Simulation summary

We ran r2SCAN+rVV10 on Ba$_4$Pt$_2$Cl [R-3m] and found that its electronic density of states N(E$_F$) with SO coupling is 0.46 per eV per atom.

We ran r2SCAN+rVV10 on Rb$_2$MgUTe$_4$ [P2/m] and found that its electronic density of states N(E$_F$) with SO coupling is 0.30 per eV per atom.

When Sr3Ca2Pt2 [C2/m] is calculated with r2SCAN, the electronic density of states N(E$_F$) with SO coupling is 0.32 per eV per atom.

When BaMg2Au2 [I4/mmm] is calculated with r2SCAN, the electronic density of states N(E$_F$) with SO coupling is 0.43 per eV per atom.

When BaAuBi$_3$ [Pmn2$_1$] is calculated with r2SCAN+rVV10, the electronic density of states N(E$_F$) with SO coupling is 0.43 per eV per atom.

We ran r2SCAN on La$_2$Pd$_9$Au [P4/mmm] and found that its electronic density of states N(E$_F$) with SO coupling is 0.59 per eV per atom.

We ran r2SCAN on Sc$_{12}$Pd$_6$Bi [Im-3] and found that its electronic density of states N(E$_F$) with SO coupling is 0.51 per eV per atom.

When W$_2$CoPt [I4/mmm] is calculated with r2SCAN, the electronic density of states N(E$_F$) with SO coupling is 0.56 per eV per atom and the E$_{coh}$ (SOC) is 6.26 eV atom⁻¹.

We ran r2SCAN on Ca$_2$AuGe$_3$ [Fmmm] and found that its electronic density of states N(E$_F$) with SO coupling is 0.14 per eV per atom.

We ran r2SCAN+rVV10 on Y$_4$BTe$_3$ [Cmmm] and found that its electronic density of states N(E$_F$) with SO coupling is 0.29 per eV per atom.

When BaIr12B6 [R-3m] is calculated with r2SCAN, the electronic density of states N(E$_F$) with SO coupling is 0.65 per eV per atom.

We ran r2SCAN on Hf$_3$VGa$_2$N$_2$ [P3m1] and found that its electronic density of states N(E$_F$) with SO coupling is 0.28 per eV per atom.

When Y$_2$BiP [R-3m] is calculated with r2SCAN+rVV10, the electronic density of states N(E$_F$) with SO coupling is 0.19 per eV per atom.

When PdAu$_2$Zn$_8$ [Imm2] is calculated with r2SCAN, the electronic density of states N(E$_F$) with SO coupling is 0.25 per eV per atom.

When Mg$_6$RhSb$_2$ [P-62m] is calculated with r2SCAN, the electronic density of states N(E$_F$) with SO coupling is 0.36 per eV per atom.

We ran r2SCAN on Sr$_5$Ga$_2$Al$_3$Sn [P-6m2] and found that its electronic density of states N(E$_F$) with SO coupling is 0.37 per eV per atom.